First-principles data

Task: estimate the PW6B95-D3(BJ)//ωB97X-D3(BJ) result for the reactant complex of the gas-phase abstraction Ru(chd)(CO)3 + CH3 → Ru(cyclo[CH2CHCHCHCHCH])(CO)3 + CH4 (doublet; chd: 1,3-cyclohexadiene) (remark: not checked against measurements).
Answer: enthalpy at 298 K relative to the separated reactants -4.0 kJ/mol

Task: estimate the PW6B95-D3(BJ)//ωB97X-D3(BJ) result for the post-reaction complex for the gas-phase ligand metathesis Ta(CH3)3Cl2 + AlH3 → TaH(CH3)3Cl + AlH2Cl (singlet) (remark: not checked against measurements).
Answer: enthalpy at 298 K relative to the separated reactants -117.1 kJ/mol

Q: What does PW6B95-D3(BJ)//ωB97X-D3(BJ) give for the product complex of the gas-phase silylation MoO2(acac)2 + Si2H6 → MoO2(SiH3)(acac) + SiH3OC(CH3)(CHC(CH3)(O)) (singlet; acac: acetylacetonate) (remark: not checked against measurements)?
A: The enthalpy at 298 K relative to the separated reactants is 2.6 kJ/mol.

Task: estimate the r2SCAN-D4//ωB97X-D3(BJ) result for the product complex of the gas-phase reaction Hf(CH3O)(MeCp)2(CH3) + HOSiH2OSiH2OH → Hf(OSiH2OSiH2OH)(CH3O)(MeCp)(CH3) + MeCpH (singlet; second reactant: a molecular model of a pair of neighbouring silanols; surface modeled: silica; MeCpH: 1-methylcyclopentadiene) (remark: not checked against measurements).
Answer: enthalpy at 298 K relative to the separated reactants -80.6 kJ/mol